Simulation summary

Calculations on SrZrP2 (R-3m) with Boltzmann equation in r²SCAN (remark: without scattering by electrons; metallic, and in good metals electrons carry most of the heat; the lattice part leaves out scattering by electrons, so may be too high) yield a r2SCAN Boltzmann-transport lattice thermal conductivity anisotropy (highest/lowest direction) at 600 K of 1.02, a worst-direction phonon thermal conductivity kph at 600 K (Boltzmann transport, r2SCAN) of 4.30 W/mK and an isotropic average of the lattice thermal conductivity at 600 K at the r2SCAN level of 4.35 W/mK.